Calculated properties

Y4PS2 in #12 | DFT (r2SCAN) | D(EF): 0.44 per eV per atom
La2InO2 in #139 | DFT (r2SCAN) | shear modulus G: 31.3 GPa | modulus of elasticity in tension: 79.1 GPa | Poisson's ratio σ: 0.26 | density ρ: 5.93 g/cc | incompressibility K: 54.9 GPa | universal anisotropic index: 0.67